Calculations on the (11-20) surface of RbYS2 [R-3m] (8.2 Å film) with PBEsol (remark: doubtful: it includes the strain energy of another functional's geometry) yield a surface energy of 0.63 J/m2.
With LDA, we obtain for the (001) facet of iridium cobalt silicide IrCoSi2 [P2_1] (4.6 Å film) (remark: doubtful: it includes the strain energy of another functional's geometry) a surface energy of 2.10 J/m2.
With PBEsol, we obtain for the (111) facet of L12 Pt3Cd (11.5 Å film) a surface energy of 1.46 J/m2.
With PBEsol, we obtain for the (001) facet of lutetium gallium oxide LuGaO3 [C2/m] (17.9 Å film) a surface energy of 1.65 J/m2.
Calculations on the (100) surface of VIr3 [I4/mmm] (9.5 Å film) with PBEsol yield a surface energy of 3.48 J/m2.
Calculations on the (100) facet of intermetallic TiCd [P4/nmm] (7.2 Å film) with r2SCAN (remark: doubtful: it includes the strain energy of another functional's geometry) yield a surface energy of 1.57 J/m2.
Calculations on the (100) facet of tungsten ruthenium oxide WRuO4 [Cmmm] (13.5 Å film) with PET-MAD-S 1.6 (machine-learned potential) yield a surface energy of 1.51 J/m2.
With PET-MAD-S 1.6 (machine-learned potential), we obtain for the (11-20) facet of gallium vanadium carbide GaVC2 [P6_3mc] (8.2 Å film) a surface energy of 1.89 J/m2.
Calculations on the (010) facet of C54-TiSi2 (4.1 Å film) with PET-OMAD-S (machine-learned potential) yield a surface energy of 2.26 J/m2.
With PBEsol, we obtain for the (010) facet of intermetallic NiCu4Al5 [Cm] (6.1 Å film) (remark: doubtful: it includes the strain energy of another functional's geometry) a surface energy of 1.61 J/m2.
Calculations on the (001) facet of MnP-type NiSi [Pnma] (11.0 Å film) with PBE (remark: doubtful: it includes the strain energy of another functional's geometry) yield a surface energy of 2.04 J/m2.
With PBE, we obtain for the (110) surface of YSc2In2N5 [I4mm] (9.4 Å film) a surface energy of 0.81 J/m2.
Calculations on the (11-20) facet of MgCd3Se2Te2 [P3m1] (4.5 Å film) with PBEsol (remark: doubtful: it includes the strain energy of another functional's geometry) yield a surface energy of 0.32 J/m2.
With RPBE, we obtain for the (11-20) surface of MgZn4Te5 [R3m] (6.6 Å film) (remark: doubtful: it includes the strain energy of another functional's geometry) a surface energy of 0.22 J/m2.
Calculations on the (001) facet of ε-CoSi (8.9 Å film) with MACE-MPA-0 (machine-learned potential) yield a surface energy of 1.99 J/m2.
With SevenNet-0 (machine-learned potential), we obtain for the (010) facet of m-HfO2 (7.7 Å film) a surface energy of 2.31 J/m2.